Calculated properties

- CsGeI3 (space group R3m), kelvin: 350: dynamics in feram Curie temperature from feram simulations 452 K, feram-simulated electric polarisation P at T = 350 K 25.9 μC/cm2